DFT results

r2SCAN gives a Zn atom (bonded to 5 O; 2.48 Å from the defect) at interstitial H (charge +1; as a hydroxyl; nearest metals Zn at 2.3 Å, Zn at 2.5 Å, In at 2.7 Å, Zn at 2.7 Å and In at 2.9 Å) in amorphous In-Zn mixed oxide with a molar In-to-Zn ratio of 1:1 (remark: not checked against measurements; a learned potential made the glass; includes a lasting rearrangement of the glass; without the cell's charged background, about 0.2 eV higher per unit of positive charge; with the core hole its sign may differ) an initial-state Zn 1s core-level binding energy shift relative to the Zn average in the defect-free film of -0.13 eV and an initial-state Zn 1s core-level binding energy shift relative to the same atom in the defect-free structure of 0.13 eV.

r2SCAN predicts that a Zn atom (bonded to 5 O; 3.47 Å from the defect) at an O vacancy (charge +2; the missing O was bonded to 2 In and 1 Ga; nearest metals Ga at 2.4 Å, In at 2.6 Å, Ga at 3.2 Å, In at 3.3 Å and Zn at 3.4 Å) in non-crystalline In–Ga–Zn oxide with [In]:[Ga]:[Zn] = 3:1:2 (remark: not checked against measurements; a learned potential made the glass; without the cell's charged background, about 0.2 eV higher per unit of positive charge; with the core hole its sign may differ) has an initial-state Zn 1s core-level binding energy shift relative to the Zn average in the defect-free film of 0.06 eV and an initial-state Zn 1s core-level binding energy shift relative to the same atom in the defect-free structure of 0.17 eV.

r2SCAN gives a Zn atom (bonded to 5 O; 3.61 Å from the defect) at an O vacancy holding one H (charge +1; as H on metal; the missing O was bonded to 2 In, 1 Ga and 1 Zn; nearest metals Ga at 1.8 Å, In at 2.2 Å, In at 2.6 Å, Zn at 3.6 Å and Zn at 3.7 Å) in low-density a-InGaZnO<sub>4</sub> model with ρ = 5.53 g·cm⁻³ (remark: not checked against measurements; a learned potential made the glass; includes a lasting rearrangement of the glass; without the cell's charged background, about 0.2 eV higher per unit of positive charge; with the core hole its sign may differ) an initial-state Zn 1s core-level binding energy shift relative to the Zn average in the defect-free film of -0.38 eV and an initial-state Zn 1s core-level binding energy shift relative to the same atom in the defect-free structure of 0.08 eV.

r2SCAN predicts that a Zn atom (bonded to 4 O; 3.53 Å from the defect) at an O vacancy holding one H (charge +1; as H on metal; the missing O was bonded to 1 Ga and 2 Zn; nearest metals Ga at 1.9 Å, Zn at 2.0 Å, Zn at 2.3 Å, In at 3.0 Å and Ga at 3.4 Å) in non-crystalline In–Ga–Zn oxide with [In]:[Ga]:[Zn] = 5:1:3 (remark: not checked against measurements; a learned potential made the glass; without the cell's charged background, about 0.2 eV higher per unit of positive charge; with the core hole its sign may differ) has an initial-state Zn 1s core-level binding energy shift relative to the Zn average in the defect-free film of 0.69 eV and an initial-state Zn 1s core-level binding energy shift relative to the same atom in the defect-free structure of 0.13 eV.